Calculated properties

r²SCAN predicts that calcium diffusion by exchange with a vacancy in HfN (hafnium nitride) in Fm-3m, no. 225 (substituting for Hf, as a complex with a vacant Hf site) has a Bader charge on Ca at the saddle point of 1.34 e, a magnetic moment of Ca at the transition state of 0 Bohr magnetons, a V_rel (saddle point) of 8.9 Å³ and a closest Ca-N contact in the saddle-point configuration of 2.32 Å.